the aqueous conversion of [Fe(NH3)3(OH)(H2O)2]²⁺ (octahedral, sextet) to [Fe(NH3)3(OH)(H2O)2]²⁺ (octahedral, doublet) was studied in ωB97M-V/SMD//B3LYP-D4 with 12 explicit outer waters and a learned potential's vibrations (remark: not checked against measurements; unsure by about 10 kJ/mol), where its ΔG⦵ at 25 °C equals 29.0 kJ mol⁻¹.